r²SCAN run on Ag3ZnIn (space group P-1) finished: intraband plasma energy at the r2SCAN level = 6.78 eV, electrical resistivity of a square nanowire 8 nm wide at 300 K (r2SCAN) = 22.2 uOhm cm, phonon-limited resistivity at 77 K from the Ziman formula (r2SCAN) = 1.99 uOhm cm, r2SCAN Drude scattering time τ at 300 K = 11.7 fs, phonon-limited temperature coefficient of resistivity α (300 K) = 0.342 % per K, ρ_max/ρ_min over crystal directions in r2SCAN = 1.66
r²SCAN run on Pr10Sb3Te3 (space group P-62m, #189) finished: intraband plasma energy at the r2SCAN level = 2.95 eV, electrical resistivity of a square nanowire 8 nm wide at 300 K (r2SCAN) = 30.2 uOhm cm, phonon-limited resistivity at 77 K from the Ziman formula (r2SCAN) = 8.33 uOhm cm, r2SCAN Drude scattering time τ at 300 K = 13.4 fs, phonon-limited (1/ρ)(dρ/dT) at T = 300 K from r2SCAN = 0.346 % per K, ρ_max/ρ_min over crystal directions in r2SCAN = 2.83
r²SCAN run on Ni2Ge (space group Pnma) finished: intraband plasma energy at the r2SCAN level = 4.17 eV, electron mean free time in the Drude model at 300 K = 12.6 fs, phonon-limited temperature coefficient of resistivity α (300 K) = 0.358 % per K, ratio of the largest to the smallest principal resistivity = 1.17, electrical resistivity due to phonon scattering at 300 K along the least resistive direction = 21.22 uOhm cm
r²SCAN run on TmCd2 (space group P6/mmm) finished: intraband plasma energy at the r2SCAN level = 5.81 eV, electrical resistivity of a square nanowire 8 nm wide at 300 K (r2SCAN) = 28.2 uOhm cm, phonon-limited resistivity at 77 K from the Ziman formula (r2SCAN) = 5.35 uOhm cm, electron mean free time in the Drude model at 300 K = 6.22 fs, phonon-limited (1/ρ)(dρ/dT) at T = 300 K from r2SCAN = 0.339 % per K, ρ_max/ρ_min over crystal directions in r2SCAN = 1.11
r²SCAN run on Ti4Ge3Si (space group P21/m) finished: intraband plasma energy at the r2SCAN level = 2.02 eV, electrical resistivity of a square nanowire 8 nm wide at 300 K (r2SCAN) = 72.8 uOhm cm, phonon-limited resistivity at 77 K from the Ziman formula (r2SCAN) = 3.17 uOhm cm, r2SCAN Drude scattering time τ at 300 K = 38.6 fs, phonon-limited temperature coefficient of resistivity α (300 K) = 0.394 % per K, ρ_max/ρ_min over crystal directions in r2SCAN = 1.09
the bands' velocities (r2SCAN, with PBEsol's spin-orbit correction) run on W3B2 (space group P4/mbm, #127) finished: intraband plasma energy at the r2SCAN level = 5.67 eV
the bands' velocities (r2SCAN, with PBEsol's spin-orbit correction) run on LaIrGe3 (space group I4mm, #107) finished: intraband plasma energy at the r2SCAN level = 3.62 eV
the bands' velocities (r2SCAN, with PBEsol's spin-orbit correction) run on PtAu (space group R-3m, #166) finished: intraband plasma energy at the r2SCAN level = 6.13 eV
the bands' velocities (r2SCAN, with PBEsol's spin-orbit correction) run on CaSc2Pt3 (space group P4/mmm) finished: intraband plasma energy at the r2SCAN level = 6.09 eV
the bands' velocities (r2SCAN, with PBEsol's spin-orbit correction) run on Ta2CrB2 (space group P4/mbm) finished: intraband plasma energy at the r2SCAN level = 2.25 eV
the bands' velocities (r2SCAN, with PBEsol's spin-orbit correction) run on Th3C2Br (space group P6_3/mmc, #194) finished: intraband plasma energy at the r2SCAN level = 2.47 eV
r²SCAN run on TaRhSi (space group Pnma, #62) finished: intraband plasma energy at the r2SCAN level = 1.75 eV, electrical resistivity of a square nanowire 8 nm wide at 300 K (r2SCAN) = 96.4 uOhm cm, phonon-limited resistivity at 77 K from the Ziman formula (r2SCAN) = 7.41 uOhm cm, r2SCAN Drude scattering time τ at 300 K = 28.8 fs, phonon-limited temperature coefficient of resistivity α (300 K) = 0.379 % per K, ρ_max/ρ_min over crystal directions in r2SCAN = 1.48
r²SCAN run on Sr2Pd4In3 (space group Cmce, #64) finished: intraband plasma energy at the r2SCAN level = 3.66 eV, electrical resistivity of a square nanowire 8 nm wide at 300 K (r2SCAN) = 48.8 uOhm cm, phonon-limited resistivity at 77 K from the Ziman formula (r2SCAN) = 7.25 uOhm cm, r2SCAN Drude scattering time τ at 300 K = 10.8 fs, phonon-limited (1/ρ)(dρ/dT) at T = 300 K from r2SCAN = 0.343 % per K, ratio of the largest to the smallest principal resistivity = 1.34
r²SCAN run on CaMgPd (space group Pnma, #62) finished: intraband plasma energy at the r2SCAN level = 4.57 eV, electrical resistivity of a square nanowire 8 nm wide at 300 K (r2SCAN) = 19.9 uOhm cm, phonon-limited resistivity at 77 K from the Ziman formula (r2SCAN) = 1.66 uOhm cm, r2SCAN Drude scattering time τ at 300 K = 23.9 fs, phonon-limited (1/ρ)(dρ/dT) at T = 300 K from r2SCAN = 0.360 % per K, ratio of the largest to the smallest principal resistivity = 1.37
r²SCAN run on BaRhCd (space group C2/m, #12) finished: intraband plasma energy at the r2SCAN level = 2.20 eV, electrical resistivity of a square nanowire 8 nm wide at 300 K (r2SCAN) = 103.0 uOhm cm, phonon-limited resistivity at 77 K from the Ziman formula (r2SCAN) = 11.21 uOhm cm, electron mean free time in the Drude model at 300 K = 19.3 fs, phonon-limited (1/ρ)(dρ/dT) at T = 300 K from r2SCAN = 0.343 % per K, ρ_max/ρ_min over crystal directions in r2SCAN = 1.80
r²SCAN run on Cu2Te3 (space group Pmma, #51) finished: intraband plasma energy at the r2SCAN level = 3.55 eV, electrical resistivity of a square nanowire 8 nm wide at 300 K (r2SCAN) = 54.0 uOhm cm, phonon-limited resistivity at 77 K from the Ziman formula (r2SCAN) = 13.49 uOhm cm, electron mean free time in the Drude model at 300 K = 6.35 fs, phonon-limited (1/ρ)(dρ/dT) at T = 300 K from r2SCAN = 0.341 % per K, ρ_max/ρ_min over crystal directions in r2SCAN = 2.00